Calculated properties

Within HSE06@PBE, trirutile-type Al2O6Te is found to have a calculated VBM–CBM gap of 3.58 eV.